interstitial fluorine at the coincidence interface joining Si-terminated CoSi2(111) and N-terminated WC-type TaN(0001), one solute per 0.86 nm² of interface, lattice-matched at 7:12 surface cells with a 10.9° twist, mismatch strain of -2.2% and -2.2% taken up by TaN | r2SCAN meta-GGA (remark: not checked against measurements; an idealized interface, with no sites tried inside the TaN; a lower structure may exist; the clean interface may be only metastable; the fracture surfaces are metastable; the conductor would break within itself first) | free-surface segregation energy from its most stable form, which pushes one Co off its site into an interstice, in bulk CoSi2 (negative if bound) (solute on the TaN fracture surface): -4.76 eV